trigonal Ba2LaTe3 [P-3m1, #164]
functional: r2SCAN+rVV10
visible transmittance T_vis at a film thickness of 10 nm: 90 %
spectral width of the indefinite-permittivity range: 0.19 eV
mean interband ε″ (800–2500 nm): 6.3